{"formula": "triclinic K₂SeSO₈", "sg": "P1", "xc": "LDA", "calculated band gap [eV]": 3.4}
{"formula": "monoclinic HfNb₂Sn", "sg": "P2₁/m", "case": "(100) facet, 4.2 Å film", "xc": "HSE06", "calculated band gap [eV]": 0.0}
{"formula": "monoclinic In₂BiSbS₄", "sg": "P2/m", "xc": "AM05", "calculated band gap [eV]": 0.0}
{"formula": "Ba3NiRu2Ir3Sb2As4", "sg": "P1", "xc": "HSE06", "calculated band gap [eV]": 0.0}
{"formula": "hexagonal Ti₆CuAl₂", "sg": "P6̄2m", "xc": "r2SCAN", "calculated band gap [eV]": 0.0}
{"formula": "tetragonal YPdAs₂", "sg": "P4/nmm", "case": "(100) facet, 12.0 Å film", "xc": "HSE12s", "calculated band gap [eV]": 0.0}
{"formula": "triclinic ZnHg₂Se₂Te", "sg": "P1", "xc": "HSE06", "calculated band gap [eV]": 0.4}
{"formula": "rhombohedral Ti₂GaC", "sg": "R3m", "case": "(112̄0) facet, 7.6 Å film", "xc": "HSE06", "calculated band gap [eV]": 0.0}
{"formula": "tetragonal Ir₄Co₅", "sg": "I4/mmm", "case": "(100) facet, 7.7 Å film", "xc": "r2SCAN", "calculated band gap [eV]": 0.0}
{"formula": "tetragonal Rb₂CdF₂Cl₂", "sg": "I4/mmm", "case": "(100) facet, 11.4 Å film", "xc": "LDA", "calculated band gap [eV]": 3.2}
{"formula": "monoclinic TiPtCu₂", "sg": "P2₁/m", "xc": "HSE12s", "calculated band gap [eV]": 0.0}
{"formula": "triclinic Ca₄Pd₃PtIn₂", "sg": "P1", "xc": "r2SCAN", "calculated band gap [eV]": 0.0}